First-principles data

Task: estimate the scalar-relativistic PBE0 result for an isolated neutral Ne–Os atom pair (pair energy minus the sum of the isolated-atom energies, lowest state found) (remark: not checked against measurements; lacks spin-orbit coupling, which matters here).
Answer: interaction potential at an internuclear distance of 1.5 Å 9.004 eV, interaction potential at an internuclear distance of 1.6 Å 6.125 eV, interaction potential at an internuclear distance of 1.8 Å 2.861 eV, interaction potential at an internuclear distance of 2 Å 1.386 eV, interaction potential at an internuclear distance of 2.2 Å 0.722 eV and interaction potential at an internuclear distance of 2.4 Å 0.398 eV

Task: estimate the scalar-relativistic PBE0 result for an isolated pair of neutral Ti and Ge atoms (lowest electronic state found, relative to the separate atoms) (remark: not checked against measurements).
Answer: interaction potential at an internuclear distance of 1.2 Å 41.56 eV, interaction potential at an internuclear distance of 1.3 Å 26.40 eV, interaction potential at an internuclear distance of 1.4 Å 16.75 eV, interaction potential at an internuclear distance of 1.5 Å 10.37 eV, interaction potential at an internuclear distance of 1.6 Å 5.923 eV and interaction potential at an internuclear distance of 1.8 Å 1.138 eV

Task: estimate the scalar-relativistic CCSD(T) result for an isolated neutral O–Hf atom pair (pair energy minus the sum of the isolated-atom energies, lowest state found) (remark: not checked against measurements; lacks spin-orbit coupling, which matters here).
Answer: interaction potential at an internuclear distance of 1.4 Å -3.882 eV and interaction potential at an internuclear distance of 1.5 Å -6.718 eV

Q: What does scalar-relativistic PBE0 give for an isolated neutral Ba–Pt atom pair (pair energy minus the sum of the isolated-atom energies, lowest state found) (remark: not checked against measurements)?
A: The interaction potential at an internuclear distance of 0.4 Å is 9081.5 eV, the interaction potential at an internuclear distance of 0.45 Å is 6345.3 eV, the interaction potential at an internuclear distance of 0.5 Å is 4588.0 eV, the interaction potential at an internuclear distance of 0.6 Å is 2546.5 eV, the interaction potential at an internuclear distance of 0.7 Å is 1466.1 eV and the interaction potential at an internuclear distance of 0.8 Å is 881.1 eV.

Task: estimate the scalar-relativistic MP2 result for an isolated pair of neutral Si and Mo atoms (lowest electronic state found, relative to the separate atoms) (remark: not checked against measurements).
Answer: interaction potential at an internuclear distance of 1.2 Å 41.81 eV, interaction potential at an internuclear distance of 1.4 Å 15.66 eV, interaction potential at an internuclear distance of 1.5 Å 9.027 eV, interaction potential at an internuclear distance of 1.6 Å 4.671 eV, interaction potential at an internuclear distance of 1.8 Å 0.280 eV and interaction potential at an internuclear distance of 2 Å -1.535 eV

Task: estimate the scalar-relativistic PBE0 result for an isolated neutral Pd–Tl atom pair (pair energy minus the sum of the isolated-atom energies, lowest state found) (remark: not checked against measurements; lacks spin-orbit coupling, which matters here).
Answer: interaction potential at an internuclear distance of 1.8 Å 7.529 eV, interaction potential at an internuclear distance of 2 Å 1.412 eV, interaction potential at an internuclear distance of 2.2 Å -0.998 eV and interaction potential at an internuclear distance of 2.4 Å -1.799 eV

Task: estimate the scalar-relativistic PBE0 result for an isolated neutral Li–Ca atom pair (pair energy minus the sum of the isolated-atom energies, lowest state found) (remark: not checked against measurements).
Answer: interaction potential at an internuclear distance of 1.3 Å 8.851 eV, interaction potential at an internuclear distance of 1.4 Å 6.600 eV, interaction potential at an internuclear distance of 1.5 Å 5.092 eV, interaction potential at an internuclear distance of 1.6 Å 4.039 eV, interaction potential at an internuclear distance of 1.8 Å 2.649 eV and interaction potential at an internuclear distance of 2 Å 1.719 eV

Task: estimate the scalar-relativistic Hartree-Fock result for an isolated neutral As–In atom pair (pair energy minus the sum of the isolated-atom energies, lowest state found) (remark: not checked against measurements).
Answer: interaction potential at an internuclear distance of 0.7 Å 784.3 eV, interaction potential at an internuclear distance of 0.8 Å 485.7 eV, interaction potential at an internuclear distance of 0.9 Å 297.9 eV, interaction potential at an internuclear distance of 1 Å 183.0 eV, interaction potential at an internuclear distance of 1.1 Å 114.6 eV and interaction potential at an internuclear distance of 1.2 Å 73.44 eV

Q: What does scalar-relativistic MP2 give for an isolated neutral Si–Tc atom pair (pair energy minus the sum of the isolated-atom energies, lowest state found) (remark: not checked against measurements)?
A: The interaction potential at an internuclear distance of 0.2 Å is 10936.7 eV, the interaction potential at an internuclear distance of 0.25 Å is 6697.7 eV, the interaction potential at an internuclear distance of 0.3 Å is 4382.8 eV, the interaction potential at an internuclear distance of 0.35 Å is 3039.9 eV, the interaction potential at an internuclear distance of 0.4 Å is 2186.8 eV and the interaction potential at an internuclear distance of 0.45 Å is 1570.0 eV.

Q: What does scalar-relativistic Hartree-Fock give for an isolated neutral Fe–Rb atom pair (pair energy minus the sum of the isolated-atom energies, lowest state found) (remark: not checked against measurements)?
A: The interaction potential at an internuclear distance of 0.25 Å is 9904.1 eV, the interaction potential at an internuclear distance of 0.3 Å is 6564.7 eV, the interaction potential at an internuclear distance of 0.35 Å is 4374.0 eV, the interaction potential at an internuclear distance of 0.4 Å is 3000.4 eV, the interaction potential at an internuclear distance of 0.45 Å is 2144.8 eV and the interaction potential at an internuclear distance of 0.5 Å is 1581.7 eV.

Task: estimate the scalar-relativistic MP2 result for an isolated neutral P–In atom pair (pair energy minus the sum of the isolated-atom energies, lowest state found) (remark: not checked against measurements).
Answer: interaction potential at an internuclear distance of 0.25 Å 7881.8 eV, interaction potential at an internuclear distance of 0.3 Å 5252.3 eV, interaction potential at an internuclear distance of 0.35 Å 3644.8 eV, interaction potential at an internuclear distance of 0.4 Å 2558.7 eV, interaction potential at an internuclear distance of 0.45 Å 1840.8 eV and interaction potential at an internuclear distance of 0.5 Å 1360.1 eV

Q: What does scalar-relativistic CCSD(T) give for an isolated neutral Cd–La atom pair (pair energy minus the sum of the isolated-atom energies, lowest state found) (remark: not checked against measurements)?
A: The interaction potential at an internuclear distance of 1.6 Å is 27.85 eV, the interaction potential at an internuclear distance of 1.8 Å is 14.17 eV, the interaction potential at an internuclear distance of 2 Å is 7.402 eV, the interaction potential at an internuclear distance of 2.4 Å is 1.667 eV, the interaction potential at an internuclear distance of 2.6 Å is 0.670 eV and the interaction potential at an internuclear distance of 2.8 Å is 0.201 eV.